DFT results

| crystal | space group | method | result |
|---|---|---|---|
| Ag1 O6 Sb1 Sr2 | P21/c, No. 14 | r²SCAN | rms vibrational amplitude of silver along a single axis at T = 0 K 0.033 angstrom; rms vibrational amplitude of strontium along a single axis at T = 0 K 0.041 angstrom; rms vibrational amplitude of antimony along a single axis at T = 0 K 0.030 angstrom; rms vibrational amplitude of oxygen along a single axis at T = 0 K 0.059 angstrom |
| ZnRhF6 | R-3 | r²SCAN | rms vibrational amplitude of zinc along a single axis at T = 0 K 0.045 angstrom; rms vibrational amplitude of rhodium along a single axis at T = 0 K 0.034 angstrom; rms vibrational amplitude of fluorine along a single axis at T = 0 K 0.064 angstrom |
| perovskite dysprosium orthogallate | - | r²SCAN | rms vibrational amplitude of dysprosium along a single axis at T = 0 K 0.030 angstrom; rms vibrational amplitude of gallium along a single axis at T = 0 K 0.035 angstrom; rms vibrational amplitude of oxygen along a single axis at T = 0 K 0.053 angstrom |
| C1 F1 Sr1 | C2/m, No. 12 | r²SCAN | rms vibrational amplitude of strontium along a single axis at T = 0 K 0.042 angstrom; rms vibrational amplitude of carbon along a single axis at T = 0 K 0.073 angstrom; rms vibrational amplitude of fluorine along a single axis at T = 0 K 0.065 angstrom |
| Ruddlesden-Popper Sr3Fe2O6 | I4/mmm | r2SCAN+U | rms vibrational amplitude of strontium along a single axis at T = 0 K 0.039 angstrom; rms vibrational amplitude of iron along a single axis at T = 0 K 0.037 angstrom; rms vibrational amplitude of oxygen along a single axis at T = 0 K 0.060 angstrom |
| LiGeNbO5 | Pnma | r²SCAN | rms vibrational amplitude of lithium along a single axis at T = 0 K 0.104 angstrom; rms vibrational amplitude of germanium along a single axis at T = 0 K 0.035 angstrom; rms vibrational amplitude of niobium along a single axis at T = 0 K 0.033 angstrom; rms vibrational amplitude of oxygen along a single axis at T = 0 K 0.060 angstrom |
| Ba2LuInSe5 | Cmc21 | r2SCAN+rVV10 | rms vibrational amplitude of barium along a single axis at T = 0 K 0.040 angstrom; rms vibrational amplitude of lutetium along a single axis at T = 0 K 0.036 angstrom; rms vibrational amplitude of indium along a single axis at T = 0 K 0.042 angstrom; rms vibrational amplitude of selenium along a single axis at T = 0 K 0.044 angstrom |
| ZnPo (zinc polonide) | F-43m, No. 216 | r2SCAN+rVV10 | rms vibrational amplitude of zinc along a single axis at T = 0 K 0.052 angstrom; rms vibrational amplitude of polonium along a single axis at T = 0 K 0.037 angstrom |
| Ba3MnSn2O9 | P-3m1 | r2SCAN+U | rms vibrational amplitude of barium along a single axis at T = 0 K 0.033 angstrom; rms vibrational amplitude of manganese along a single axis at T = 0 K 0.035 angstrom; rms vibrational amplitude of tin along a single axis at T = 0 K 0.028 angstrom; rms vibrational amplitude of oxygen along a single axis at T = 0 K 0.058 angstrom |
| Ag2 Mg1 S4 Ti1 | I-4, No. 82 | r²SCAN | rms vibrational amplitude of silver along a single axis at T = 0 K 0.057 angstrom; rms vibrational amplitude of magnesium along a single axis at T = 0 K 0.064 angstrom; rms vibrational amplitude of titanium along a single axis at T = 0 K 0.047 angstrom; rms vibrational amplitude of sulfur along a single axis at T = 0 K 0.058 angstrom |
| In4 P4 S1 Zn1 | R3m, No. 160 | r2SCAN+rVV10 | rms vibrational amplitude of zinc along a single axis at T = 0 K 0.052 angstrom; rms vibrational amplitude of indium along a single axis at T = 0 K 0.041 angstrom; rms vibrational amplitude of phosphorus along a single axis at T = 0 K 0.049 angstrom; rms vibrational amplitude of sulfur along a single axis at T = 0 K 0.053 angstrom |
| CoP2 (cobalt diphosphide) | P21/c, No. 14 | r²SCAN | rms vibrational amplitude of cobalt along a single axis at T = 0 K 0.033 angstrom; rms vibrational amplitude of phosphorus along a single axis at T = 0 K 0.042 angstrom |
| F6 Mg1 Ni1 Pd1 | P42nm, No. 102 | r2SCAN+U | rms vibrational amplitude of magnesium along a single axis at T = 0 K 0.050 angstrom; rms vibrational amplitude of nickel along a single axis at T = 0 K 0.040 angstrom; rms vibrational amplitude of palladium along a single axis at T = 0 K 0.035 angstrom; rms vibrational amplitude of fluorine along a single axis at T = 0 K 0.062 angstrom |
| Sr4Cu2WMoO12 | P4/m | r²SCAN | rms vibrational amplitude of strontium along a single axis at T = 0 K 0.042 angstrom; rms vibrational amplitude of copper along a single axis at T = 0 K 0.039 angstrom; rms vibrational amplitude of tungsten along a single axis at T = 0 K 0.027 angstrom; rms vibrational amplitude of molybdenum along a single axis at T = 0 K 0.031 angstrom; rms vibrational amplitude of oxygen along a single axis at T = 0 K 0.060 angstrom |
| hexagonal Pd2Ge | P-62m | r²SCAN | rms vibrational amplitude of palladium along a single axis at T = 0 K 0.040 angstrom; rms vibrational amplitude of germanium along a single axis at T = 0 K 0.042 angstrom |
| As1 P3 Si2 Zn2 | C2, No. 5 | r²SCAN | rms vibrational amplitude of zinc along a single axis at T = 0 K 0.046 angstrom; rms vibrational amplitude of silicon along a single axis at T = 0 K 0.047 angstrom; rms vibrational amplitude of arsenic along a single axis at T = 0 K 0.039 angstrom; rms vibrational amplitude of phosphorus along a single axis at T = 0 K 0.047 angstrom |
| cubic Cr3B7O13Br boracite | - | r2SCAN+U | rms vibrational amplitude of chromium along a single axis at T = 0 K 0.043 angstrom; rms vibrational amplitude of boron along a single axis at T = 0 K 0.050 angstrom; rms vibrational amplitude of oxygen along a single axis at T = 0 K 0.048 angstrom; rms vibrational amplitude of bromine along a single axis at T = 0 K 0.048 angstrom |
| Ag1 Te1 Tl1 | Pnma, No. 62 | r2SCAN+rVV10 | rms vibrational amplitude of thallium along a single axis at T = 0 K 0.048 angstrom; rms vibrational amplitude of silver along a single axis at T = 0 K 0.056 angstrom; rms vibrational amplitude of tellurium along a single axis at T = 0 K 0.044 angstrom |
| Hf1 Mn1 O3 | R-3, No. 148 | r2SCAN+U | rms vibrational amplitude of manganese along a single axis at T = 0 K 0.044 angstrom; rms vibrational amplitude of hafnium along a single axis at T = 0 K 0.028 angstrom; rms vibrational amplitude of oxygen along a single axis at T = 0 K 0.055 angstrom |
| Ge1 O5 Sr3 | P4/ncc, No. 130 | r²SCAN | rms vibrational amplitude of strontium along a single axis at T = 0 K 0.042 angstrom; rms vibrational amplitude of germanium along a single axis at T = 0 K 0.036 angstrom; rms vibrational amplitude of oxygen along a single axis at T = 0 K 0.063 angstrom |
| La2NiO4 | P42/ncm | r2SCAN+U | rms vibrational amplitude of lanthanum along a single axis at T = 0 K 0.034 angstrom; rms vibrational amplitude of nickel along a single axis at T = 0 K 0.039 angstrom; rms vibrational amplitude of oxygen along a single axis at T = 0 K 0.062 angstrom |
| Ba1 N1 Nb1 O2 | P4mm, No. 99 | r²SCAN | rms vibrational amplitude of barium along a single axis at T = 0 K 0.036 angstrom; rms vibrational amplitude of niobium along a single axis at T = 0 K 0.032 angstrom; rms vibrational amplitude of oxygen along a single axis at T = 0 K 0.059 angstrom; rms vibrational amplitude of nitrogen along a single axis at T = 0 K 0.058 angstrom |
| K1 Li1 Mn1 O2 | C2/m, No. 12 | r2SCAN+U | rms vibrational amplitude of potassium along a single axis at T = 0 K 0.062 angstrom; rms vibrational amplitude of lithium along a single axis at T = 0 K 0.078 angstrom; rms vibrational amplitude of manganese along a single axis at T = 0 K 0.046 angstrom; rms vibrational amplitude of oxygen along a single axis at T = 0 K 0.063 angstrom |
| TiOCl (titanium(III) oxychloride) | Pmmn, No. 59 | r2SCAN+U+rVV10 | rms vibrational amplitude of titanium along a single axis at T = 0 K 0.042 angstrom; rms vibrational amplitude of oxygen along a single axis at T = 0 K 0.055 angstrom; rms vibrational amplitude of chlorine along a single axis at T = 0 K 0.059 angstrom |